First-principles data

Calculations on the initial uptake of MoOCl4 after the inhibitor acetylacetone (enol) (100 Pa; a layer with a one-molecule gap in each cell wherever it stays) on bare TiN(100) versus amorphous SiO2 with 4.1 OH per nm² (precursor at 10 Pa) with transition-state theory on optB88-vdW//r2SCAN+rVV10 (no better than guessing on published processes) (remark: r2SCAN+rVV10 missed its lab check on sticking probabilities; first steps on ideal surfaces, not a film's selectivity; one patch of a glass that a learned potential made; the limits are for a further step that takes 1 s or no time; the slab has a lower form; this approach missed its lab check on selectivity; uptake on TiN(100) may be too high) yield a lower bound on log10 of the TiN(100):SiO2 uptake-rate ratio at 550 °C of 0.1 and an upper bound on log10(r_TiN(100)/r_SiO2) at 550 °C of 2.4.